formula & space group & functional & remark & lowest plasmon energy for the most conductive or the average polarisation [eV] \\
\hline
Mg$_4$Zr$_{12}$C$_3$N$_{13}$ & No. 166 & r2SCAN, for the best-conducting or the mean polarisation & above a zero of ε1 at 1.92 eV that is too damped to count & 14.41 \\